Calculated properties

| formula | case | functional | remark | ⁶⁹Ga isotropic hyperfine coupling [MHz] | dipolar hyperfine coupling T(⁶⁹Ga) (A∥ = A_iso + 2T) [MHz] |
|---|---|---|---|---|---|
| hexagonal GaN | calcium-iron pair (Ca_Ga–Fe_Ga), charge +1, spin 5/2, about Cs symmetry, nucleus: Ga with 4 N at 1.94 to 1.97 Å, 3.17 Å from the atom with the most spin, mean of 2 alike | DFT-HSE06 | the ground state is unsure; the isotropic part lacks core polarization | 8.39 | 0.94 |
| monoclinic Ga2O3 | beryllium-chlorine pair (Be_Ga–Cl_O), charge +1, spin 1/2, on the Ga site with 4 O at a mean 1.84 Å and the O site with 3 Ga at a mean 1.91 Å, about C1 symmetry, nucleus: Ga with 6 O at 1.91 to 2.10 Å, 2.1 Å from the atom with the most spin | r²SCAN on HSE06 geometries | the isotropic part lacks core polarization; in a test radical the isotropic part was over 25% off the all-electron value | -35.0 | -0.64 |